Simulation summary

rhombohedral Ca3 Pd2 (#148) / r2SCAN+rVV10 / theoretical VBM–CBM gap: 0.00 eV
BaSe2O5 (P21/c) / HSE / formation energy from the elements: -1.48 eV per atom
monoclinic Li1 Sn1 Te2 (#15), element: Sn / r2SCAN, calibrated / tin-119 chemical isomer shift: 2.71 mm/s
trigonal Ca3 Cu2 P4 Pb2 (#164) / vdW-DF3-opt2 / mean atomic volume: 22.2 A^3/atom
orthorhombic B1 Ga1 Ta4 (#63) / r²SCAN / formation energy from the elements: -0.34 eV per atom
SrSm2O4 (Fd-3m) / HSE / density: 6.02 g/cm³ / decomposition energy ΔEd (compound minus competing phases): 25 meV per atom
Y5Pd2Cd (I4/mcm) / r²SCAN / shear elastic modulus: 13 GPa / elastic modulus (E): 36 GPa
U3Pt5Si (Ima2) / r²SCAN (remark: the magnetic order is undecided) / net magnetic moment μ: 0.79 μB per atom
rhombohedral Cs4 Se9 Sn3 Sr1 (#146), neutral Se vacancy defect / r²SCAN / change in total supercell magnetisation on introducing a vacancy: 0.00 Bohr magnetons
orthorhombic Ga2 Ge1 N4 Zn1 (#31), face: (0 1 0) / a search for surface states (r2SCAN) (remark: may differ on a face or cut of like energy) / theoretical band gap at the surface: 1.88 eV
tetradymite (Bi2Te2S) (#166) / optB86b-vdW / formation energy from the elements: -0.30 eV per atom
Heusler Ni2VGa / r²SCAN / shear elastic modulus: 49 GPa / elastic modulus (E): 136 GPa
Mg2HgCdSe4 (I-42m), (110) surface / r2SCAN+rVV10 (remark: from the mean of two faces 0.4 eV apart) / E_vac − E_VBM (semilocal DFT): 6.16 eV / semi-local DFT electron affinity (EA): 4.66 eV
cubic iron monosilicide (#221), dilute solid solution of beryllium / r²SCAN / solution energy of Be relative to its pure element: -1.11 eV / enthalpy of solution of Be at saturation: -0.83 eV / V(cell with one Be solute) − V(pristine cell): -3.8 Å^3
hexagonal Ba1 Pt1 Sb1 (#187) / r2SCAN+rVV10 / formation energy from the elements: -1.07 eV per atom
monoclinic Cd1 Te3 Zn2 (#9) / r2SCAN+rVV10 / shear elastic modulus: 20 GPa / elastic modulus (E): 54 GPa